{"compound": "polar orthorhombic (Pca21) Hf0.5Zr0.5O2 with Ce on 6.25% of the cation sites", "system": "(111) film, εxx = εyy = -3%, single SQS cell (Hf15Zr15Ce2O64)", "method": "r2SCAN+rVV10", "effective coordination number of Ce": 6.7, "mean bond length of Ce [Å]": 2.245, "effective coordination number of Hf": 6.7, "mean bond length of Hf [Å]": 2.112, "effective coordination number of Zr": 6.8, "mean bond length of Zr [Å]": 2.125}